Simulation summary

## substitutional fluorine impurity (F_O) in amorphous InGaZnO4, E_F = E_C, μ = ½E(F2) and ½E(O2), site with original d(O–Ga) = 1.89 Å, d(O–Zn) = 2.02 Å, d(O–In) = 2.18 Å
r²SCAN results
remark: a learned potential made the glass; not checked against measurements; one site in one model; in a larger cell the conduction band may take its electrons
formation energy (charge -1): 1.80 eV

## gas-phase dissociative ionization e⁻ + SnMe3(SiMe3) → SnMe2(SiMe3) + CH3⁺ + 2 e⁻
B2GP-PLYP-D3(BJ)//ωB97X-D3(BJ) results
remark: not checked against measurements
thermochemical threshold energy at 0 K: 12.59 eV

## SnH⁺ + F + 2e⁻ channel in electron ionization of gaseous SnHF
PBE0-D3(BJ)//ωB97X-D3(BJ) results
remark: not checked against measurements
thermochemical threshold energy at 0 K: 12.16 eV

## B3-type Al0.67Sc0.33N with Y at 2.08% cation-site occupancy, fully relaxed Al31Sc16YN48 supercell, one special quasi-random structure
r2SCAN+rVV10 results
effective coordination number of Al: 4.0
mean bond length of Al: 1.913 Å
effective coordination number of Sc: 4.0
mean bond length of Sc: 2.075 Å
effective coordination number of Y: 4.0
mean bond length of Y: 2.191 Å

## bare tungsten(110), reaction Mo(NMe2)4 → C8H23MoN4* + H* (by C-H scission; Mo(NMe2)4 = tetrakis(dimethylamido)molybdenum) at a full inhibitor layer of aniline (bound by aniline → C6H6N* + ½ H2; 2.0 per nm²), surface cell area 1.48 nm²
r2SCAN+rVV10 results
remark: an unconfirmed saddle
Bader charge of the reacting W atom at the transition state: 0.20 e
Bader charge of the reacting C atom at the transition state: 0.15 e
Bader charge of the reacting H atom at the transition state: -0.15 e

## reaction Hf(HN(CH3)2)(N(CH3)2)2(NH)* → Hf(N(CH3)2)2(NH)* + HN(CH3)2* on Hf/N-terminated HfN(100)
harmonic transition-state theory on rev-vdW-DF2 results
remark: this method missed its lab check on barriers; the program warned about an electronic state
log10 of the forward rate constant in s⁻¹ (200 °C): 1.5
log10 of the forward rate constant in s⁻¹ (300 °C): 3.5
log10 of the forward rate constant in s⁻¹ (400 °C): 4.9
log10 of the backward rate constant in s⁻¹ (300 °C, per site at unit coverages): 3.7

## a-Ga-Zn-O (cation ratio Ga:Zn = 1:1), O atom (neighbours Ga at 1.81 Å (which has 4 O), Ga at 1.84 Å (3 O), Zn at 2.03 Å (5 O); 3.06 Å from the defect) at an O vacancy holding one H (charge 0; as H on metal; the missing O was bonded to 2 Ga and 1 Zn; nearest metals Ga at 1.8 Å, Ga at 2.0 Å, Zn at 2.4 Å, Ga at 3.6 Å and Ga at 3.7 Å)
LAK on r2SCAN geometries results
remark: not checked against measurements; a learned potential made the glass; this form is never the stable one in HSE06
isotropic ¹⁷O hyperfine coupling: -43.8 MHz
principal ¹⁷O hyperfine value (smallest in size): -32.8 MHz
principal ¹⁷O hyperfine value (middle in size): -33.2 MHz
principal ¹⁷O hyperfine value (largest in size): -65.4 MHz

## hydroxylated m-HfO2(-111) with 2.3 terminal and 2.3 bridging OH groups per nm², band of the antisymmetric Hf-O stretch of O bonded to three Hf (mixed with the skeletal bend at Hf bonded to seven O; one mode per cell) at the reacting site after the step O-H* + HfI4 → O-HfI3* + HI, 1.3 nm² surface cell
rev-vdW-DF2 results
remark: not checked against measurements; the product may have lower forms
infrared intensity (per cell, field normal to the surface): 120 km/mol

## amorphous Si3N4 with 4.3×10¹⁴ cm⁻² NH2 and 4.3×10¹⁴ cm⁻² NH, reaction [C6H3N3]H* + RuO4 → [C6H3N3]ORuO2(OH)* at a full inhibitor layer of benzotriazole (bound by benzotriazole + NH2* → C6H4N3* + NH3; 3.4 per nm²), surface cell area 1.16 nm², p = 10 Pa
transition-state theory on r2SCAN+rVV10 results
remark: not checked against measurements; its edge-sharing tetrahedra may be unusually reactive; one patch of a glass that a learned potential made; the slab has a lower form; with estimated vibrations
log10 of the net rate per site in s⁻¹, ignoring competing reactions (150 °C): -3.2
log10 of the net rate per site in s⁻¹, ignoring competing reactions (250 °C): -2.5
log10 of the net rate per site in s⁻¹, ignoring competing reactions (350 °C): -2.0

## Ru(0001), with a quarter layer of O in hcp hollows (2×2), N atom (in C6H18N3Sn; bonded to 2 C and Sn, and to Ru of the surface) of reacted Sn(NMe2)4 (split into C6H18N3Sn (on Ru) and C2H6N (on Ru)), coverage 0.99 per nm²
PBEsol ΔSCF on r2SCAN+rVV10 geometries results
remark: not checked against measurements; other products may be lower
core-level N 1s binding-energy shift (relative to N bonded to 2 C and Sn in gaseous Sn(NMe2)4, after adding the adsorbate-free surface's work function): 0.01 eV

## In2O3 in the amorphous state, In atom (bonded to 4 O; to 5 O without the defect; 3.67 Å from the defect) at an O vacancy holding one H (charge +1; as H on metal; the missing O was bonded to 4 In; nearest metals In at 2.0 Å, In at 2.5 Å, In at 2.6 Å, In at 3.0 Å and In at 3.7 Å)
r²SCAN results
remark: not checked against measurements; a learned potential made the glass; without the cell's charged background, about 0.2 eV higher per unit of positive charge; with the core hole its sign may differ
initial-state In 1s binding-energy shift (relative to its element's mean in the defect-free film): 0.38 eV
initial-state In 1s binding-energy shift (relative to the same atom without the defect): 0.26 eV

## amorphous SiBCN with 8% H (modelled as Si28B24N54C8H10), one He atom, at one cell's lowest site, centred 3.25 Å from the nearest atom of the undisturbed glass, closest contact He to N 3.25 Å, at rest
r2SCAN+rVV10 results
remark: the glass is a bond-switching model
harmonic wavenumber of the guest with the glass held still (highest mode): 110 cm-1
harmonic wavenumber of the guest with the glass held still (2nd highest mode): 80 cm-1

## clean (110) surface of molybdenum, C atom (bonded to H and 2 C, and to Mo of the surface; C-C 1.43 to 1.46 Å, C-surface Mo 2.21 Å; one of 2 alike) of intact adsorbed benzaldehyde, surface concentration Γ = 0.89 nm⁻²
r2SCAN ΔSCF on r2SCAN+rVV10 geometries results
remark: not checked against measurements
core-level C 1s binding-energy shift (relative to C bonded to H and 2 C in gaseous benzaldehyde, 1.38 and 1.39 Å from its heavy neighbours, after adding the adsorbate-free surface's work function): -2.10 eV
initial-state part of the C 1s shift (relative to C bonded to H and 2 C in gaseous benzaldehyde, 1.38 and 1.39 Å from its heavy neighbours, after adding the adsorbate-free surface's work function): 0.75 eV
final-state (screening) part of the C 1s shift (relative to C bonded to H and 2 C in gaseous benzaldehyde, 1.38 and 1.39 Å from its heavy neighbours, after adding the adsorbate-free surface's work function): -2.85 eV

## bare TiN(100) versus amorphous SiO2 with 4.1 OH per nm², initial uptake of (2,4-dimethylpentadienyl)(ethylcyclopentadienyl)ruthenium after the inhibitor 3-hexyne (100 Pa; a layer with a one-molecule gap in each cell wherever it stays), precursor supplied at 10 Pa
transition-state theory on rev-vdW-DF2//r2SCAN+rVV10 (no better than guessing on published processes) results
remark: this method missed its lab check on sticking probabilities; first steps on ideal surfaces, not a film's selectivity; one patch of a glass that a learned potential made; the limits are for a further step that takes 1 s or no time; the slab has a lower form; this approach missed its lab check on selectivity; uptake on SiO2 is rough; uptake on TiN(100) may be too low
lower limit of log10 of the uptake rate on TiN(100) over that on SiO2 (150 °C): -10.3
lower limit of log10 of the uptake rate on TiN(100) over that on SiO2 (250 °C): -2.9
upper limit of log10 of the uptake rate on TiN(100) over that on SiO2 (150 °C): 2.4
upper limit of log10 of the uptake rate on TiN(100) over that on SiO2 (250 °C): 1.2

## a-In-Zn-O (cation ratio In:Zn = 1:3), Zn atom (bonded to 5 O; 2.34 Å from the defect) at interstitial H (charge +1; as a hydroxyl; nearest metals Zn at 2.3 Å, Zn at 2.3 Å, Zn at 2.5 Å, Zn at 2.5 Å and In at 2.6 Å)
HSE06 on r2SCAN geometries results
remark: such values missed their lab check; a learned potential made the glass; the sign means little, as η is near 1
quadrupole coupling C_Q of ⁶⁷Zn: -19.3 MHz

## gas-phase DEA channel MoH(CO)4 + e⁻ → MoH(CO)3⁻ + CO
ωB97M-V//ωB97X-D3(BJ) results
remark: not checked against measurements
thermochemical threshold energy at 0 K: -1.37 eV

## clean Cu(111) vs. amorphous SiO2 with 4.1 OH/nm², initial uptake of tetrakis(ethylmethylamido)hafnium after the inhibitor acetic acid (100 Pa; a full layer wherever it stays), precursor supplied at 10 Pa
transition-state theory on rev-vdW-DF2//r2SCAN+rVV10 (no better than guessing on published processes) results
remark: this method missed its lab check on sticking probabilities; first steps on ideal surfaces, not a film's selectivity; one patch of a glass that a learned potential made; the slab has a lower form; this approach missed its lab check on selectivity; uptake on Cu(111) is rough; uptake on SiO2 is rough
log10 of the uptake rate on Cu(111) over that on SiO2 (150 °C): -23.8

## nitrogen substituting for oxygen in amorphous indium zinc oxide with In:Zn = 2:1, mean over 4 sites with 4 In around the replaced O
HSE results
remark: a learned potential made the glass; not checked against measurements, and a related check on crystals missed
reaction energy of filling the O vacancy (negative if favourable) (from ½N2, charge +2 when empty and -1 when filled, Fermi level at the conduction band minimum): 2.50 eV

## reaction Ru(C6H6)(chd)(g) + 6 Al(C2H5)3(g) → RuAl6(s) + 2 C6H6(g) + 17/2 C2H4(g) + 19/2 C2H6(g) + 1/2 H2(g), chd: 1,3-cyclohexadiene
rev-vdW-DF2 results
remark: this method missed its lab check, putting depositions too far uphill
electronic reaction energy: -2.91 eV
reaction free energy with each gas at 1 bar (200 °C): -11.29 eV
reaction free energy with each gas at 1 bar (300 °C): -12.92 eV
reaction free energy with each gas at 1 bar (400 °C): -14.51 eV

## a 2-atom Mo cluster on monolayer MoTe2, lowest form found, unreacted with the surface
rev-vdW-DF2 results
remark: the same calculation in r2SCAN+rVV10 missed its lab check; an atom lies within the surface; includes the cost of raising sunken adatoms to the surface; rests on an intact structure that is metastable against reacting with the surface
binding energy per atom against isolated adatoms (positive if bound): -1.05 eV
energy to detach one atom as an isolated adatom: -2.11 eV

## amorphous indium gallium zinc oxide with an atomic ratio of In:Ga:Zn = 2:1:2, In atom (bonded to 4 O and 1 H; to 5 O without the defect; 2.06 Å from the defect) at interstitial H (charge -1; as H on metal; nearest metals Zn at 1.6 Å, In at 2.1 Å, Zn at 2.5 Å, Ga at 2.5 Å and Zn at 3.2 Å)
HSE06 on r2SCAN geometries results
remark: such values missed their lab check, which had only other elements; a learned potential made the glass; usually not the lowest form at this charge; includes a lasting rearrangement of the glass
quadrupole coupling C_Q of ¹¹⁵In: -196 MHz

## CF3COOH on unpassivated CoSi2(111), Si-Co-Si trilayer-terminated, coverage 0.91 per nm², reacted: split into OH (on Co and Si) and C2OF3 (on Co and Si), 1 C-O bond opened
rev-vdW-DF2 results
remark: not checked against measurements; other products may be lower
reactive adsorption energy from the gas (negative if exothermic): -1.70 eV

## orthorhombic yttrium aluminum germanide YAlGe (Cmcm), r2SCAN-relaxed structure, a < c < b
HSE results
product ρλ of resistivity and mean free path (constant mean free path, along a): 14.6 ×10⁻¹⁶ Ω m²
product ρλ of resistivity and mean free path (constant mean free path, along b): 30.4 ×10⁻¹⁶ Ω m²
product ρλ of resistivity and mean free path (constant mean free path, along c): 23.8 ×10⁻¹⁶ Ω m²
product ρλ of resistivity and mean free path (constant mean free path, from the conductivity's mean over directions): 20.9 ×10⁻¹⁶ Ω m²

## the reaction cyclo[CH2CH2CH2CH2CH]* → cyclo[CH2CH2CH2CHCH]* + H* on Si-terminated ZrSi2(021) (axes c < a < b)
RPBE//rev-vdW-DF2 results
remark: not checked against measurements
reaction energy (each species adsorbed separately): 0.26 eV